With MS2, we obtain for CsCl-type PdAl an electronic DOS in a window of about ±0.4 eV centered on the Fermi energy of 0.316 states/eV per atom.